[HSE06 ΔSCF on r2SCAN geometries] zincblende boron arsenide, Be-for-B substitution paired with a vacancy on the As sublattice, charge 0, atom: Be with 3 As at 2.18 Å, part of the defect (remark: such values missed their lab check, which had only other elements; one k-point can split like atoms by about 0.3 eV): Be 1s XPS chemical shift vs. Be on the B site (q = -1) = 1.79 eV